Fm-3m Ir2P(111) on P63mc AlN(10-10), fit 2 / r2SCAN+rVV10 / shortest distance across 2.15 Å / interface dipole 0.525 eV